crystal	system	theory	remark	result
gaseous CCl2I	name: dichloroiodomethyl radical	ωB97X-D3(BJ)	-	zero-point energy 0.178 eV
an O vacancy with added H near the interface of amorphous Al2O3 on amorphous InGaZnO4	0.4 Å into the amorphous Al2O3 from interface 2	HISS	one site in one model; shallow levels aren't counted; the passivant doesn't stay bonded at the defect; includes a wider rearrangement of the stack	stable charge across the gap of amorphous InGaZnO4 3 e
the gas-phase dissociative electron attachment e⁻ + SnF(NH2)3 → SnF(NH2)2 + NH2⁻	-	CCSD(T)//ωB97X-D3(BJ)	not checked against measurements	thermochemical threshold energy at 0 K 2.47 eV
amorphous MoO3 with 4.1 OH/nm² (model of the native oxide on Mo)	reaction Ru(tmm)(CO)3 → Ru(tmm)(CO)2* + CO (Ru(tmm)(CO)3 = tricarbonyl(trimethylenemethane)ruthenium) at a full inhibitor layer of acetic acid (bound by AcOH + OH* → C2H3O2* + H2O; 4.1 per nm²), less one molecule per cell,, 1.46 nm² supercell	optB88-vdW//r²SCAN+rVV10	not checked against measurements; a structure isn't fully relaxed; one patch of a glass that a learned potential made; the reference layer relaxed to a lower form	reaction energy (from the separated reactants to the adsorbed products) 0.32 eV